First-principles data

amorphous Si2N2O with 1.7 NH2, 3.4 OH and 3.4 NH per nm², after replacing 3.4 OH per nm² by Br, 1.18 nm² cell by HSE06//r2SCAN+rVV10 (remark: one patch of a glass that a learned potential made; the starting surface has a lower form) -> VBM of the upper half of the slab vs. vacuum -6.82 eV, vacuum-referenced CBM projected on the upper half of the slab -1.03 eV
H-terminated diamond(100)-(2×1), one H per dimer atom, after adsorption of 3.0 HF per nm², cell area 1.01 nm² by r2SCAN+rVV10 (remark: a rebuilt layer, which a real surface needn't reach; this method missed its lab check on level shifts) -> VBM of the upper half of the slab vs. vacuum -5.17 eV, vacuum-referenced CBM projected on the upper half of the slab -0.76 eV
initially bare GaN(10-10), after adsorbing 2.0 HBr per nm², 0.99 nm² cell by r2SCAN+rVV10 -> VBM of the upper half of the slab vs. vacuum -6.68 eV, vacuum-referenced CBM projected on the upper half of the slab -4.56 eV
AlN(10-10), with one NH2 on each top Al and one H on each top N, after replacing 6.5 NH2 per nm² by Br, 0.93 nm² cell by r2SCAN+rVV10 -> VBM of the upper half of the slab vs. vacuum -6.22 eV, vacuum-referenced CBM projected on the upper half of the slab -2.89 eV
O/GaAs(110) with 8.9 O atoms nm⁻² adsorbed on the originally clean surface, cell area 1.35 nm² by HSE06//r2SCAN+rVV10 (remark: a rebuilt layer, which a real surface needn't reach; r2SCAN+rVV10 missed its lab check on level shifts) -> VBM of the upper half of the slab vs. vacuum -5.92 eV, vacuum-referenced CBM projected on the upper half of the slab -3.71 eV
rearranged form of fluorinated α-Al2O3(1-102), with terminal F and bridging F, after adsorbing 3.3 HF per nm², cell area 1.22 nm² by HSE06//r2SCAN+rVV10 (remark: a rebuilt layer, which a real surface needn't reach) -> VBM of the upper half of the slab vs. vacuum -10.05 eV, vacuum-referenced CBM projected on the upper half of the slab -2.41 eV